At the PBEsol level, BAl3PSb3 (R3m) shows a density of states within about 0.2 eV of the Fermi energy of 0.092 states/eV per atom. According to WC, Co2ReSi (Fm-3m) (at the lattice parameters of MnCo2Si) has a density of states within about 0.2 eV of the Fermi energy of 1.627 states/eV per atom, a mean magnitude of the group velocity on the Fermi surface of 1.950 10⁵ m/s, a spin polarisation of the electronic states near the Fermi level of -33.17 % and a largest on-site spin moment of 0.505 μ_B. At the r2SCAN level, Cu6Sn2BiSb (P-6m2) (remark: doubtful: the k-mesh, or the interpolation on it, may be too coarse) shows a density of states within about 0.2 eV of the Fermi energy of 0.312 states/eV per atom. According to WC, SnHfSc (P4/nmm) has a density of states within about 0.2 eV of the Fermi energy of 0.671 states/eV per atom. At the r2SCAN level, B2 AuSc shows a density of states within about 0.2 eV of the Fermi energy of 0.623 states/eV per atom and a mean magnitude of the group velocity on the Fermi surface of 6.038 10⁵ m/s. According to LDA, AgZrSc4 (P4/mmm) ((001) biaxial strain, ε = +2.4%) has a density of states within about 0.2 eV of the Fermi energy of 1.577 states/eV per atom. At the HSE03 level, PtTaSi (F-43m) shows a density of states within about 0.2 eV of the Fermi energy of 0.987 states/eV per atom and a mean magnitude of the group velocity on the Fermi surface of 3.627 10⁵ m/s. According to r2SCAN, Ru4Rh (I4/m) has a density of states within about 0.2 eV of the Fermi energy of 0.958 states/eV per atom. At the r2SCAN level, SnInCu2 (Cmmm) shows a density of states within about 0.2 eV of the Fermi energy of 0.317 states/eV per atom and a mean magnitude of the group velocity on the Fermi surface of 11.07 10⁵ m/s. According to HSE06, CuHg7 (Cmmm) has a density of states within about 0.2 eV of the Fermi energy of 0.266 states/eV per atom. According to r2SCAN, PtPdB (P2/m) ((001) biaxial strain, ε = +0.75%) has a density of states within about 0.2 eV of the Fermi energy of 0.254 states/eV per atom, a strain energy of 0.875 meV atom⁻¹ and an average in-plane normal stress (+ tensile, − compressive) of 1.330 GPa. At the PBEsol level, Rh2SrS6 (P-31m) shows a density of states within about 0.2 eV of the Fermi energy of 0.429 states/eV per atom, a Voigt–Reuss–Hill shear modulus of 23.73 GPa, a Young's modulus (Voigt–Reuss–Hill average) of 65.61 GPa, an elastic stiffness constant C11 of 144.5 GPa, an elastic stiffness constant C12 of 92.04 GPa and an elastic stiffness constant C13 of 63.00 GPa. According to GAM, Pb2CuBa (Cmcm) (at the lattice parameters of BaCuSn2) has a density of states within about 0.2 eV of the Fermi energy of 0.512 states/eV per atom. At the MVS level, In2B2NAs3 (Amm2) (at 9 GPa) shows a density of states within about 0.2 eV of the Fermi energy of 0.304 states/eV per atom. According to LDA, Cu2BaP2 (I4/mmm) ((100) biaxial strain, ε = +3.6%) has a density of states within about 0.2 eV of the Fermi energy of 0.524 states/eV per atom. According to HSE06+D3(BJ), ZrNb2SeTe5 (P3m1) ((0001) biaxial strain, ε = +1.2%) has a density of states within about 0.2 eV of the Fermi energy of 0.454 states/eV per atom.